Computed values

r2SCAN run on 4H-SiC (space group P6₃mc) in which B replaces 6.25% of the C atoms (3.0×10²¹ cm⁻³), dopants: neutral and periodic, site: quasi-cubic, neighbors: 4 Si, lattice: undoped r2SCAN, site symmetry: 3m, SOC: off (remark: not checked against measurements; another form is close in energy, and other methods may prefer it; its carriers are neither clearly free nor bound; the valence band edge is ill-defined) finished: shift on doping of the lowest level into which the valence band edge splits (minority spin) = -0.225 eV, spectral weight of the lowest level into which the valence band edge splits (minority spin) = 51 %, shift on doping of the second-lowest level into which the valence band edge splits (minority spin) = 0.873 eV, spectral weight of the second-lowest level into which the valence band edge splits (minority spin) = 43 %
r2SCAN run on SiGe (F-43m) with N replacing 3.12% of the Ge atoms (7.3×10²⁰ cm⁻³), neutral dopants periodically arranged in the ordered alloy, cell fixed to the undoped r2SCAN one, site point group 3m, spin-orbit interaction omitted (remark: not checked against measurements) finished: shift on doping of the lowest level into which the valence band edge splits (minority spin) = -0.079 eV, spectral weight of the lowest level into which the valence band edge splits (minority spin) = 60 %, shift on doping of the second-lowest level into which the valence band edge splits (minority spin) = -0.037 eV, spectral weight of the second-lowest level into which the valence band edge splits (minority spin) = 26 %
LAK on r²SCAN geometries run on 3C-SiC crystal (F-43m) with 1.8×10²¹ indium atoms per cubic centimeter incorporated on 3.7% of its silicon sites, neutral dopants in a periodic supercell, undoped r2SCAN lattice parameters, without SOC (remark: not checked against measurements; its carriers are neither clearly free nor bound; the valence band edge is ill-defined) finished: shift on doping of the lowest level into which the valence band edge splits (majority spin) = -0.330 eV, spectral weight of the lowest level into which the valence band edge splits (majority spin) = 42 %, shift on doping of the second-lowest level into which the valence band edge splits (majority spin) = 0.285 eV, spectral weight of the second-lowest level into which the valence band edge splits (majority spin) = 53 %
TASK on r²SCAN geometries run on P63mc phase of ZnO incorporating 2.6×10²¹ Se atoms per cm³ in place of 6.25% of its O atoms, neutral dopants in a periodic supercell, undoped r2SCAN lattice parameters, without SOC (remark: not checked against measurements; the valence band edge is ill-defined) finished: shift on doping of the lowest level into which the valence band edge splits = -0.091 eV, spectral weight of the lowest level into which the valence band edge splits = 51 %, shift on doping of the second-lowest level into which the valence band edge splits = 0.641 eV, spectral weight of the second-lowest level into which the valence band edge splits = 32 %
r2SCAN run on In2O3 (space group Ia-3) with 6.25% of the In atoms replaced by La (1.9×10²¹ cm⁻³), charge-neutral periodic doping, site bonded to 6 oxygen atoms, cell fixed to the undoped r2SCAN lattice, dopant site symmetry 2, no spin-orbit interaction (remark: not checked against measurements; another form is close in energy, and other methods may prefer it) finished: shift on doping of the lowest level into which the valence band edge splits = -0.142 eV, spectral weight of the lowest level into which the valence band edge splits = 19 %, shift on doping of the second-lowest level into which the valence band edge splits = -0.058 eV, spectral weight of the second-lowest level into which the valence band edge splits = 36 %, shift on doping of the third-lowest level into which the valence band edge splits = 0.009 eV, spectral weight of the third-lowest level into which the valence band edge splits = 38 %
LAK on r²SCAN geometries run on 3C-SiC crystal (F-43m) with 1.5×10²¹ aluminum atoms per cubic centimeter incorporated on 3.12% of its carbon sites, neutral dopants in a periodic supercell, undoped r2SCAN lattice parameters, without SOC (remark: not checked against measurements; the valence band edge is ill-defined) finished: shift on doping of the lowest level into which the valence band edge splits (majority spin) = -0.295 eV, spectral weight of the lowest level into which the valence band edge splits (majority spin) = 74 %, shift on doping of the second-lowest level into which the valence band edge splits (majority spin) = 1.228 eV, spectral weight of the second-lowest level into which the valence band edge splits (majority spin) = 22 %
LAK on r²SCAN geometries run on 4H-SiC (space group P6₃mc) with 1.56% of the C atoms replaced by Sb (7.6×10²⁰ cm⁻³), dopants: neutral and periodic, site: hexagonal, neighbors: 4 Si, lattice: undoped r2SCAN, site symmetry: 3m, SOC: off (remark: not checked against measurements; another form is close in energy, and other methods may prefer it; the valence band edge is ill-defined) finished: shift on doping of the lowest level into which the valence band edge splits = -0.200 eV, spectral weight of the lowest level into which the valence band edge splits = 56 %, shift on doping of the second-lowest level into which the valence band edge splits = 0.372 eV, spectral weight of the second-lowest level into which the valence band edge splits = 40 %
TASK on r²SCAN geometries run on In2O3 (space group Ia-3) with 4.17% of the O atoms replaced by H (1.9×10²¹ cm⁻³), neutral dopants in a periodic supercell, undoped r2SCAN lattice parameters, without SOC (remark: not checked against measurements) finished: shift on doping of the lowest level into which the valence band edge splits = -0.101 eV, spectral weight of the lowest level into which the valence band edge splits = 33 %, shift on doping of the second-lowest level into which the valence band edge splits = -0.009 eV, spectral weight of the second-lowest level into which the valence band edge splits = 58 %
HSE06 on r²SCAN geometries run on 3C-SiC (F-43m) with As on 3.12% of the C sites (1.5×10²¹ cm⁻³), periodic array of neutral dopants, at the undoped r2SCAN lattice, no spin-orbit coupling (remark: not checked against measurements) finished: shift on doping of the lowest level into which the valence band edge splits = -0.809 eV, spectral weight of the lowest level into which the valence band edge splits = 8 %, shift on doping of the second-lowest level into which the valence band edge splits = 0.061 eV, spectral weight of the second-lowest level into which the valence band edge splits = 90 %
TASK on r²SCAN geometries run on Ge-substituted GaN (P63mc, Ga-site dopant fraction 1.39%, dopant density 6.1×10²⁰ cm⁻³), neutral dopants in a periodic supercell, undoped r2SCAN lattice parameters, without SOC (remark: not checked against measurements) finished: shift on doping of the lowest level into which the valence band edge splits = -0.355 eV, spectral weight of the lowest level into which the valence band edge splits = 7 %, shift on doping of the second-lowest level into which the valence band edge splits = -0.005 eV, spectral weight of the second-lowest level into which the valence band edge splits = 92 %
LAK on r²SCAN geometries run on diamond-structure Si (Fd-3m) in which Al replaces 0.781% of the atoms (N_Al = 3.9×10²⁰ cm⁻³), neutral dopants in a periodic supercell, undoped r2SCAN lattice parameters, without SOC (remark: not checked against measurements) finished: shift on doping of the lowest level into which the valence band edge splits = -0.460 eV, spectral weight of the lowest level into which the valence band edge splits = 8 %, shift on doping of the second-lowest level into which the valence band edge splits = 0.089 eV, spectral weight of the second-lowest level into which the valence band edge splits = 91 %
LAK on r²SCAN geometries run on Si3Ge (P-4m2) with N on 2.08% of the Si sites (7.5×10²⁰ cm⁻³), ordered alloy, periodic array of neutral dopants, site beside 4 Si, at the undoped r2SCAN lattice, site symmetry m, no spin-orbit coupling (remark: not checked against measurements) finished: shift on doping of the lowest level into which the valence band edge splits (majority spin) = -0.134 eV, spectral weight of the lowest level into which the valence band edge splits (majority spin) = 13 %, shift on doping of the second-lowest level into which the valence band edge splits (majority spin) = -0.084 eV, spectral weight of the second-lowest level into which the valence band edge splits (majority spin) = 45 %, shift on doping of the third-lowest level into which the valence band edge splits (majority spin) = 0.136 eV, spectral weight of the third-lowest level into which the valence band edge splits (majority spin) = 30 %
TASK on r²SCAN geometries run on 4H-SiC (space group P6₃mc) in which In replaces 2.78% of the Si atoms (1.3×10²¹ cm⁻³), dopants: neutral and periodic, site: hexagonal, neighbors: 4 C, lattice: undoped r2SCAN, site symmetry: 3m, SOC: off (remark: not checked against measurements; another form is close in energy, and other methods may prefer it; its carriers are neither clearly free nor bound; the valence band edge is ill-defined) finished: shift on doping of the lowest level into which the valence band edge splits (minority spin) = -0.227 eV, spectral weight of the lowest level into which the valence band edge splits (minority spin) = 53 %, shift on doping of the second-lowest level into which the valence band edge splits (minority spin) = 0.396 eV, spectral weight of the second-lowest level into which the valence band edge splits (minority spin) = 43 %
TASK on r²SCAN geometries run on 4H-SiC (P63mc) with Al on 6.25% of the C sites (3.0×10²¹ cm⁻³), periodic array of neutral dopants, site beside 4 Si (hexagonal), at the undoped r2SCAN lattice, site symmetry 3m, no spin-orbit coupling (remark: not checked against measurements; another form is close in energy, and other methods may prefer it) finished: shift on doping of the lowest level into which the valence band edge splits (majority spin) = -0.282 eV, spectral weight of the lowest level into which the valence band edge splits (majority spin) = 70 %, shift on doping of the second-lowest level into which the valence band edge splits (majority spin) = 2.572 eV, spectral weight of the second-lowest level into which the valence band edge splits (majority spin) = 14 %
LAK on r²SCAN+rVV10 geometries run on substitutionally doped 2H-MoS2 (P63/mmc, N on S, site fraction 6.25%, N_N = 2.3×10²¹ cm⁻³), periodically doped bulk layered solid, neutral dopants, cell held at the pristine r2SCAN+rVV10 size and shape, no spin-orbit interaction (remark: not checked against measurements; its carriers are neither clearly free nor bound; the valence band edge is ill-defined) finished: shift on doping of the lowest level into which the valence band edge splits = -0.455 eV, spectral weight of the lowest level into which the valence band edge splits = 48 %, shift on doping of the second-lowest level into which the valence band edge splits = 0.801 eV, spectral weight of the second-lowest level into which the valence band edge splits = 44 %
r2SCAN run on InGaZnO4 (R3m) with Sc on 25% of the Zn sites (3.1×10²¹ cm⁻³), crystal with Ga and Zn in separate layers, periodic array of neutral dopants, at the undoped r2SCAN lattice, no spin-orbit coupling (remark: not checked against measurements; the valence band edge is ill-defined) finished: shift on doping of the lowest level into which the valence band edge splits = -0.989 eV, spectral weight of the lowest level into which the valence band edge splits = 10 %, shift on doping of the second-lowest level into which the valence band edge splits = -0.884 eV, spectral weight of the second-lowest level into which the valence band edge splits = 16 %, shift on doping of the third-lowest level into which the valence band edge splits = -0.440 eV, spectral weight of the third-lowest level into which the valence band edge splits = 43 %
r2SCAN run on diamond-structure Si (Fd-3m) in which N replaces 1.85% of the atoms (N_N = 9.2×10²⁰ cm⁻³), regular array of uncharged dopant atoms, r2SCAN-optimized cell of the undoped host, site point group 3m, spin-orbit effects omitted (remark: not checked against measurements; another form is close in energy, and other methods may prefer it) finished: shift on doping of the lowest level into which the valence band edge splits (minority spin) = -0.041 eV, spectral weight of the lowest level into which the valence band edge splits (minority spin) = 79 %, shift on doping of the second-lowest level into which the valence band edge splits (minority spin) = 0.072 eV, spectral weight of the second-lowest level into which the valence band edge splits (minority spin) = 10 %